DFT results

compound; space group; case; functional; remark; average phonon-defect relaxation rate 1/τ at 0.5 THz, force-constant change only [ns⁻¹]; average phonon-defect relaxation rate 1/τ at 1 THz, force-constant change only [ns⁻¹]; average phonon-defect relaxation rate 1/τ at 1.5 THz, force-constant change only [ns⁻¹]; average phonon-defect relaxation rate 1/τ at 2 THz, force-constant change only [ns⁻¹]; average phonon-defect relaxation rate 1/τ at 3 THz, force-constant change only [ns⁻¹]; average phonon-defect relaxation rate 1/τ at 4 THz, force-constant change only [ns⁻¹]
ZnInGaO4; R3m, no. 160; Co substitutional on In (Co_{In}), ordered model, q = +1, S = 1/2, without phonon-carrier scattering, n_def = 1×10²⁰ cm⁻³; HSE06 (partly with r2SCAN force constants) + T-matrix and Boltzmann transport; "the same calculation in r2SCAN missed its lab check on dopants that give free carriers; the defect's scattering is probably a little low; leaves out scattering by the defect's spin or reorientation; the change in the bonds probably reaches beyond the atoms calculated; the real, disordered material conducts heat much less well"; 0.013; 0.20; 1.2; 3.1; 48; 64